First-principles data

formula & space group & system & theory & density of states within about 0.2 eV of the Fermi energy [states/eV per atom] \\
\hline
TiMoCo6 & P-6m2 & at 16 GPa & AM05 & 0.878 \\